unmodified ruthenium (0001), ordered monolayer of the phosphonic acid C12H24F3O3P (R-PO(OH)2 → RPO3H* + ½ H2, R = 12,12,12-trifluorododecyl), molecular coverage 4.54 nm⁻², 2 per periodic cell | rev-vdW-DF2 (remark: this kind of calculation missed its lab check) | monolayer thickness d between the uppermost atoms of the uncoated substrate and of the molecules, neglecting H 16.7 Å
unmodified silver (111), ordered monolayer of the thiol C10H5F17S (R-SH → RS* + ½ H2, R = 1H,1H,2H,2H-perfluorodecyl), molecular coverage 2.32 nm⁻², 1 per periodic cell | rev-vdW-DF2 (remark: this kind of calculation missed its lab check; without the metal adatoms that real thiolates bind) | monolayer thickness d between the uppermost atoms of the uncoated substrate and of the molecules, neglecting H 10.6 Å